Computed values

Within r2SCAN, PtAuZn in Amm2, No. 38 is found to have a real part of the dielectric function at 633 nm of -6.4 and an imaginary part of the dielectric function at 633 nm of 18.

Cu5Zn4Al in P4/mmm, No. 123 was studied in r2SCAN, where its real part of the dielectric function at 633 nm equals -6.8 and its imaginary part of the dielectric function at 633 nm equals 4.9.

Within r2SCAN, Y4Ga2Ge5 in P2/m is found to have a real part of the dielectric function at 633 nm of -1.7 and an imaginary part of the dielectric function at 633 nm of 26.

Within r2SCAN, Ru5PtAl6 in Immm, No. 71 is found to have a real part of the dielectric function at 633 nm of 0.71 and an imaginary part of the dielectric function at 633 nm of 5.9.

Within r2SCAN, Ca8PdIn2 in C2/m, No. 12 is found to have a real part of the dielectric function at 633 nm of -6.5 and an imaginary part of the dielectric function at 633 nm of 11.

LaRh6SiSb3 in P-6m2 was studied in r2SCAN, where its real part of the dielectric function at 633 nm equals 8.2 and its imaginary part of the dielectric function at 633 nm equals 22.

Nd3Ni6Si2 in Im-3m, No. 229 was studied in r2SCAN, where its real part of the dielectric function at 633 nm equals -14 and its imaginary part of the dielectric function at 633 nm equals 27.

La3Ir4Sn4 in I-43m, No. 217 was studied in r2SCAN, where its real part of the dielectric function at 633 nm equals 6.5 and its imaginary part of the dielectric function at 633 nm equals 26.

Within r2SCAN, MgZrIn2 in I4/mmm, No. 139 is found to have a real part of the dielectric function at 633 nm of 2.4 and an imaginary part of the dielectric function at 633 nm of 24.

Within r2SCAN, SrIrIn2Ga2 in Pmma, No. 51 is found to have a real part of the dielectric function at 633 nm of 10 and an imaginary part of the dielectric function at 633 nm of 31.

Within r2SCAN, Sr3In2Si2 in Immm, No. 71 is found to have a real part of the dielectric function at 633 nm of 9.7 and an imaginary part of the dielectric function at 633 nm of 13.

BaAg2Al3 in C2/m, No. 12 was studied in r2SCAN, where its real part of the dielectric function at 633 nm equals -9.8 and its imaginary part of the dielectric function at 633 nm equals 18.

Ca4Cu3Si in Pmm2, No. 25 was studied in r2SCAN, where its real part of the dielectric function at 633 nm equals -4.0 and its imaginary part of the dielectric function at 633 nm equals 9.6.

Within r2SCAN, Ba2Au3Al4Ge in P-4m2, No. 115 is found to have a real part of the dielectric function at 633 nm of -4.7 and an imaginary part of the dielectric function at 633 nm of 17.

Within r²SCAN+rVV10, BaCuSnP in P4/nmm is found to have a real part of the dielectric function at 633 nm of -1.3 and an imaginary part of the dielectric function at 633 nm of 4.4.

Within r2SCAN, BaSr5Au4 in C2/m, No. 12 is found to have a real part of the dielectric function at 633 nm of -7.6 and an imaginary part of the dielectric function at 633 nm of 6.4.

Y4CSe3 in I4/mmm, No. 139 was studied in r2SCAN, where its real part of the dielectric function at 633 nm equals 3.9 and its imaginary part of the dielectric function at 633 nm equals 3.3.

LaRh2SnAs in P4/nmm, No. 129 was studied in r2SCAN, where its real part of the dielectric function at 633 nm equals 2.0 and its imaginary part of the dielectric function at 633 nm equals 14.

CaRhCuGe2 in I-4m2, No. 119 was studied in r2SCAN, where its real part of the dielectric function at 633 nm equals -4.6 and its imaginary part of the dielectric function at 633 nm equals 6.6.

CrHfN2 in R-3m, No. 166 was studied in r2SCAN, where its real part of the dielectric function at 633 nm equals 2.8 and its imaginary part of the dielectric function at 633 nm equals 4.2.

LaMg2SnSi in I4mm, No. 107 was studied in r2SCAN, where its real part of the dielectric function at 633 nm equals 1.5 and its imaginary part of the dielectric function at 633 nm equals 20.

Within r²SCAN+rVV10, NbS4I in C2/c, No. 15 is found to have a real part of the dielectric function at 633 nm of 5.1 and an imaginary part of the dielectric function at 633 nm of 1.5.

MgAuGa in F-43m was studied in r2SCAN, where its real part of the dielectric function at 633 nm equals -18 and its imaginary part of the dielectric function at 633 nm equals 6.6.

ScCu9Ga2 in R-3m was studied in r2SCAN, where its real part of the dielectric function at 633 nm equals -13 and its imaginary part of the dielectric function at 633 nm equals 19.